Relaxed structures from a DFT study of the etch step (*Si)3CH + H(g) → (*Si)2CH2 + *Si• (H• breaking the C-Si back bond, from the C side) on 4H-SiC(000-1), with one H on each top C atom

They can include metastable forms, forms that only their symmetry keeps from distorting, and reference structures, such as a clean host or a free molecule. Many lattices were held, and may come from another functional. Learned potentials proposed many of the starting structures, and made any amorphous part.

A slab (48 C, 25 H and 48 Si atoms, net moment 1 μB), relaxed in r2SCAN+rVV10 with the first 36 atoms held:
121
Lattice="10.6518 0 0 -5.3259 9.2248 0 0 0 25" pbc="T T F"
H 0 0 6
H 5.326 0 6
H 2.663 1.537 6
H 7.989 1.537 6
H 0 3.075 6
H 5.326 3.075 6
H -2.663 4.612 6
H 2.663 4.612 6
H 0 6.15 6
H 5.326 6.15 6
H -2.663 7.687 6
H 2.663 7.687 6
Si 0 0 7.491
Si 5.326 0 7.491
Si 2.663 1.537 7.491
Si 7.989 1.537 7.491
Si 0 3.075 7.491
Si 5.326 3.075 7.491
Si -2.663 4.612 7.491
Si 2.663 4.612 7.491
Si 0 6.15 7.491
Si 5.326 6.15 7.491
Si -2.663 7.687 7.491
Si 2.663 7.687 7.491
C 3.551 0 8.114
C 8.877 0 8.114
C 0.888 1.537 8.114
C 6.214 1.537 8.114
C -1.775 3.075 8.114
C 3.551 3.075 8.114
C 0.888 4.612 8.114
C 6.213 4.612 8.114
C -1.775 6.15 8.114
C 3.551 6.15 8.114
C -4.438 7.687 8.114
C 0.888 7.687 8.114
Si 3.551 0 10.004
Si 8.877 0 10.004
Si 0.888 1.537 10.004
Si 6.214 1.537 10.004
Si -1.775 3.075 10.004
Si 3.551 3.075 10.004
Si 0.888 4.612 10.004
Si 6.214 4.612 10.004
Si -1.775 6.15 10.004
Si 3.55 6.15 10.004
Si -4.438 7.687 10.004
Si 0.888 7.687 10.004
C 0 0 10.638
C 5.326 0 10.637
C 2.663 1.537 10.638
C 7.989 1.537 10.638
C 0 3.075 10.638
C 5.326 3.075 10.638
C -2.663 4.612 10.637
C 2.663 4.612 10.637
C 0 6.15 10.638
C 5.326 6.15 10.638
C -2.663 7.687 10.638
C 2.663 7.687 10.638
Si 0 0 12.52
Si 5.326 0 12.52
Si 2.663 1.537 12.521
Si 7.989 1.537 12.521
Si 0 3.075 12.521
Si 5.326 3.075 12.521
Si -2.663 4.612 12.52
Si 2.663 4.612 12.52
Si 0 6.15 12.521
Si 5.326 6.15 12.52
Si -2.663 7.687 12.52
Si 2.663 7.687 12.521
C 1.775 0 13.15
C 7.101 3.075 13.15
C -0.888 4.612 13.15
C 4.438 4.612 13.15
C -3.551 6.15 13.149
C -0.887 7.687 13.15
C 4.438 7.687 13.15
C 7.101 0 13.15
C -0.888 1.537 13.15
C 4.438 1.537 13.15
C 1.775 3.075 13.15
C 1.775 6.15 13.15
Si 1.775 0 15.04
Si 7.101 0 15.04
Si -0.888 1.537 15.041
Si 4.438 1.537 15.041
Si 1.775 3.075 15.04
Si 7.101 3.074 15.04
Si -0.887 4.612 15.04
Si 4.437 4.611 15.04
Si -3.55 6.149 15.039
Si 1.775 6.149 15.041
Si -0.886 7.687 15.04
Si 4.438 7.688 15.041
C 0 0 15.636
C 5.326 0 15.635
C 2.663 1.537 15.635
C 7.989 1.537 15.635
C 0 3.075 15.635
C 5.326 3.075 15.636
C -2.663 4.612 15.634
C 2.663 4.612 15.635
C 0 6.15 15.636
C 5.325 6.149 15.633
C -2.663 7.688 15.633
C 2.663 7.687 15.635
H 5.326 -0.001 16.739
H 2.663 1.537 16.739
H 7.989 1.538 16.739
H 0 3.075 16.739
H 5.326 3.076 16.739
H -2.662 4.611 16.738
H 2.663 4.612 16.739
H -0.001 6.15 16.739
H 5.326 6.15 16.737
H -2.664 7.688 16.737
H 2.663 7.687 16.738
H -5.325 9.223 16.739
H -3.559 6.203 18.179

A slab (48 C, 25 H and 48 Si atoms, net moment 1 μB), relaxed in r2SCAN+rVV10 with the first 36 atoms held:
121
Lattice="10.6518 0 0 -5.3259 9.2248 0 0 0 25" pbc="T T F"
H 0 0 6
H 5.326 0 6
H 2.663 1.537 6
H 7.989 1.537 6
H 0 3.075 6
H 5.326 3.075 6
H -2.663 4.612 6
H 2.663 4.612 6
H 0 6.15 6
H 5.326 6.15 6
H -2.663 7.687 6
H 2.663 7.687 6
Si 0 0 7.491
Si 5.326 0 7.491
Si 2.663 1.537 7.491
Si 7.989 1.537 7.491
Si 0 3.075 7.491
Si 5.326 3.075 7.491
Si -2.663 4.612 7.491
Si 2.663 4.612 7.491
Si 0 6.15 7.491
Si 5.326 6.15 7.491
Si -2.663 7.687 7.491
Si 2.663 7.687 7.491
C 3.551 0 8.114
C 8.877 0 8.114
C 0.888 1.537 8.114
C 6.214 1.537 8.114
C -1.775 3.075 8.114
C 3.551 3.075 8.114
C 0.888 4.612 8.114
C 6.213 4.612 8.114
C -1.775 6.15 8.114
C 3.551 6.15 8.114
C -4.438 7.687 8.114
C 0.888 7.687 8.114
Si 3.555 0.004 9.994
Si 8.874 0.001 10.008
Si 0.888 1.54 10.008
Si 6.216 1.537 10.008
Si -1.776 3.076 10.01
Si 3.557 3.076 10.007
Si 0.887 4.61 10.008
Si 6.216 4.61 10.007
Si -1.775 6.146 10.007
Si 3.545 6.149 9.994
Si -4.439 7.688 9.998
Si 0.883 7.683 10.007
C 2.667 1.539 10.634
C 2.664 4.612 10.635
C 5.315 6.149 10.615
C -2.657 7.696 10.615
C 2.66 7.684 10.634
C -5.325 9.224 10.634
C -0.001 9.223 10.635
C 7.988 1.542 10.651
C -0.003 3.078 10.651
C 5.335 3.074 10.651
C -2.661 4.609 10.652
C -0.004 6.141 10.651
Si 2.671 1.541 12.514
Si 7.991 1.543 12.542
Si -0.006 3.076 12.542
Si 5.341 3.077 12.542
Si -2.667 4.619 12.547
Si 2.666 4.61 12.516
Si -0.009 6.138 12.542
Si 5.304 6.159 12.483
Si -2.66 7.711 12.483
Si 2.656 7.682 12.514
Si -5.324 9.221 12.514
Si 0 9.221 12.516
C 1.781 0.006 13.141
C 1.783 3.074 13.141
C 4.444 4.614 13.147
C -3.575 6.193 13.052
C -0.892 7.683 13.147
C 4.43 7.686 13.141
C 1.772 9.217 13.141
C -0.882 1.527 13.151
C 4.446 1.535 13.152
C 7.116 3.091 13.22
C -0.909 4.608 13.22
C 1.773 6.142 13.152
Si -3.61 6.252 14.891
Si -0.867 1.502 15.036
Si 4.462 1.517 15.042
Si 1.815 3.045 15.025
Si 4.455 4.596 15.036
Si 1.782 6.119 15.042
Si -0.882 7.665 15.036
Si 4.438 7.671 15.03
Si -3.537 9.217 15.03
Si 1.781 9.175 15.025
Si 7.131 3.029 15.146
Si -0.863 4.564 15.146
C 8.008 1.446 15.629
C 2.696 1.512 15.631
C 0.07 3.012 15.629
C 2.68 4.587 15.631
C 5.332 6.138 15.617
C 2.668 7.646 15.631
C -2.656 7.677 15.617
C -5.309 9.195 15.629
C 0.014 9.197 15.631
C 5.334 3.063 15.661
C 0.007 6.137 15.661
C -2.417 4.187 16.169
H 8.019 1.408 16.731
H 2.681 1.523 16.734
H 0.097 2.984 16.731
H 2.676 4.58 16.734
H -2.903 5.028 16.668
H 5.399 6.148 16.716
H -2.698 7.623 16.716
H 2.667 7.664 16.734
H -5.313 9.203 16.731
H 0.021 9.197 16.734
H 5.277 3.067 16.763
H 0.031 6.189 16.763
H -2.047 3.544 16.993

A slab (48 C, 25 H and 48 Si atoms, net moment 1 μB), relaxed in r2SCAN+rVV10 with the first 36 atoms held:
121
Lattice="10.6518 0 0 -5.3259 9.2248 0 0 0 25" pbc="T T F"
H 0 0 6
H 5.326 0 6
H 2.663 1.537 6
H 7.989 1.537 6
H 0 3.075 6
H 5.326 3.075 6
H -2.663 4.612 6
H 2.663 4.612 6
H 0 6.15 6
H 5.326 6.15 6
H -2.663 7.687 6
H 2.663 7.687 6
Si 0 0 7.491
Si 5.326 0 7.491
Si 2.663 1.537 7.491
Si 7.989 1.537 7.491
Si 0 3.075 7.491
Si 5.326 3.075 7.491
Si -2.663 4.612 7.491
Si 2.663 4.612 7.491
Si 0 6.15 7.491
Si 5.326 6.15 7.491
Si -2.663 7.687 7.491
Si 2.663 7.687 7.491
C 3.551 0 8.114
C 8.877 0 8.114
C 0.888 1.537 8.114
C 6.214 1.537 8.114
C -1.775 3.075 8.114
C 3.551 3.075 8.114
C 0.888 4.612 8.114
C 6.213 4.612 8.114
C -1.775 6.15 8.114
C 3.551 6.15 8.114
C -4.438 7.687 8.114
C 0.888 7.687 8.114
Si 3.551 0 10.004
Si 8.876 0 10.005
Si 0.888 1.537 10.005
Si 6.214 1.537 10.005
Si -1.775 3.075 10.004
Si 3.551 3.075 10.005
Si 0.888 4.612 10.005
Si 6.214 4.612 10.005
Si -1.775 6.15 10.004
Si 3.551 6.15 10.004
Si -4.438 7.687 10.004
Si 0.888 7.687 10.004
C 0 0 10.638
C 5.326 0 10.638
C 2.663 1.537 10.638
C 7.989 1.537 10.638
C 0 3.075 10.638
C 5.326 3.075 10.638
C -2.663 4.612 10.637
C 2.663 4.612 10.638
C 0 6.15 10.638
C 5.326 6.15 10.638
C -2.663 7.687 10.638
C 2.663 7.687 10.638
Si 0 -0.001 12.52
Si 5.326 0 12.52
Si 2.663 1.537 12.521
Si 7.989 1.537 12.521
Si 0 3.074 12.521
Si 5.326 3.075 12.521
Si -2.663 4.612 12.52
Si 2.663 4.612 12.52
Si 0 6.15 12.521
Si 5.326 6.149 12.521
Si -2.663 7.687 12.52
Si 2.663 7.687 12.521
C 1.775 0 13.15
C 7.101 3.075 13.15
C -0.887 4.612 13.15
C -3.55 6.149 13.149
C -0.888 7.687 13.15
C 7.101 0 13.151
C -0.888 1.537 13.15
C 4.438 1.537 13.15
C 1.775 3.075 13.15
C 4.438 4.612 13.15
C 1.775 6.15 13.15
C 4.438 7.687 13.151
Si 1.774 0 15.04
Si 7.101 0 15.041
Si -0.888 1.537 15.041
Si 4.438 1.537 15.041
Si 1.776 3.075 15.041
Si 7.101 3.074 15.04
Si -0.887 4.612 15.04
Si 4.438 4.612 15.041
Si 1.775 6.15 15.041
Si -3.551 6.15 15.04
Si -0.887 7.687 15.04
Si 4.439 7.687 15.041
C 0 0 15.636
C 5.326 0 15.636
C 2.663 1.537 15.636
C 7.989 1.537 15.636
C 0 3.075 15.635
C 5.326 3.075 15.636
C -2.663 4.612 15.633
C 2.663 4.612 15.636
C 0 6.15 15.636
C 5.327 6.15 15.636
C -2.663 7.688 15.633
C 2.663 7.687 15.636
H 0.001 -0.001 16.74
H 2.663 1.537 16.739
H 7.989 1.538 16.739
H -0.001 3.076 16.739
H 5.327 3.075 16.739
H -2.664 4.615 16.738
H 2.662 4.612 16.739
H -0.002 6.15 16.739
H 5.331 6.15 16.739
H -2.664 7.683 16.737
H 2.663 7.687 16.739
H -0.001 9.223 16.739
H -2.895 6.084 18.465

A slab (48 C, 25 H and 48 Si atoms, net moment 1 μB), relaxed in r2SCAN+rVV10 with the first 36 atoms held:
121
Lattice="10.6518 0 0 -5.3259 9.2248 0 0 0 25" pbc="T T F"
H 0 0 6
H 5.326 0 6
H 2.663 1.537 6
H 7.989 1.537 6
H 0 3.075 6
H 5.326 3.075 6
H -2.663 4.612 6
H 2.663 4.612 6
H 0 6.15 6
H 5.326 6.15 6
H -2.663 7.687 6
H 2.663 7.687 6
Si 0 0 7.491
Si 5.326 0 7.491
Si 2.663 1.537 7.491
Si 7.989 1.537 7.491
Si 0 3.075 7.491
Si 5.326 3.075 7.491
Si -2.663 4.612 7.491
Si 2.663 4.612 7.491
Si 0 6.15 7.491
Si 5.326 6.15 7.491
Si -2.663 7.687 7.491
Si 2.663 7.687 7.491
C 3.551 0 8.114
C 8.877 0 8.114
C 0.888 1.537 8.114
C 6.214 1.537 8.114
C -1.775 3.075 8.114
C 3.551 3.075 8.114
C 0.888 4.612 8.114
C 6.213 4.612 8.114
C -1.775 6.15 8.114
C 3.551 6.15 8.114
C -4.438 7.687 8.114
C 0.888 7.687 8.114
Si 8.875 0.006 10.007
Si 0.89 1.532 9.994
Si 6.212 1.54 10.008
Si 3.554 3.074 10.008
Si 8.874 3.076 10.006
Si 0.889 4.612 9.998
Si 6.215 4.612 10.01
Si -1.778 6.148 10.006
Si 3.554 6.151 10.008
Si 0.89 7.693 9.994
Si 6.212 7.685 10.008
Si -1.777 9.219 10.007
C 0 0.001 10.636
C 2.662 1.533 10.634
C 0.005 3.065 10.615
C 2.662 4.613 10.635
C 0.004 6.159 10.615
C 2.662 7.691 10.634
C 0 9.223 10.635
C 7.984 1.545 10.651
C 5.331 3.076 10.651
C 7.985 4.612 10.651
C 5.331 6.149 10.651
C -2.668 7.68 10.651
Si 10.649 0.002 12.517
Si 2.663 1.529 12.514
Si 7.984 1.551 12.542
Si 0.02 3.06 12.483
Si 5.331 3.08 12.541
Si -2.654 4.612 12.546
Si 2.659 4.613 12.514
Si 5.33 6.145 12.542
Si 0.02 6.164 12.483
Si -2.668 7.674 12.542
Si 2.663 7.695 12.514
Si -0.003 9.223 12.517
C -0.888 1.544 13.147
C 4.435 1.531 13.142
C 1.78 3.068 13.141
C -0.838 4.612 13.053
C 1.779 6.158 13.142
C -0.888 7.681 13.147
C 4.435 7.694 13.142
C 7.096 0.005 13.152
C 7.109 3.096 13.219
C 4.428 4.612 13.152
C 7.109 6.129 13.22
C -3.556 9.219 13.153
Si -0.767 4.61 14.891
Si 7.073 0.01 15.042
Si 4.395 1.518 15.026
Si 9.744 1.543 15.036
Si 1.764 3.066 15.03
Si 4.399 4.613 15.037
Si 1.763 6.158 15.031
Si -0.908 7.681 15.036
Si 4.394 7.707 15.026
Si -3.578 9.215 15.043
Si 7.049 3.078 15.144
Si 7.046 6.149 15.145
C 10.623 0.002 15.632
C 2.628 1.521 15.633
C 5.24 3.047 15.63
C -0.01 3.073 15.618
C 2.63 4.612 15.629
C -0.013 6.15 15.618
C 5.238 6.18 15.632
C 2.626 7.704 15.632
C -0.029 9.222 15.632
C 7.976 1.538 15.66
C -2.676 7.687 15.661
C 7.504 4.614 16.166
H 5.295 0.003 16.735
H 2.644 1.53 16.735
H 5.203 3.038 16.732
H -0.036 3.137 16.717
H -2.176 4.617 16.663
H 2.638 4.611 16.732
H -0.037 6.088 16.717
H 5.201 6.19 16.734
H 2.643 7.696 16.735
H 5.295 9.221 16.735
H 8.009 1.492 16.761
H -2.645 7.733 16.763
H 6.766 4.611 16.994
